Calculated properties

With ωB97X-D3(BJ), we obtain for gaseous W(CO)4(NH3)⁻ (doublet, anion of: amminetetracarbonyltungsten) a maximum C-W-N angle of 175 °.